Calculations on a two-dimensional crystal of CdGeI6 [No. 149] (1-layer-thick film) with PBE+D3(BJ) yield an ionization potential (IP) of 6.05 eV.

With HSE06, we obtain for a (100)-oriented slab of Al3P2As (approx. thickness: 8 Å, orientation: {110} (parent cubic basis), substitution: N for outermost As) an ionization potential (IP) of 5.77 eV.

With optB88-vdW, we obtain for a two-dimensional crystal of 2H-WTe2 (1-layer-thick film) an ionization potential (IP) of 4.95 eV.

Calculations on a two-dimensional crystal of W2MoTe3Se3 with PBE (remark: doubtful) yield an ionization potential (IP) of 5.03 eV.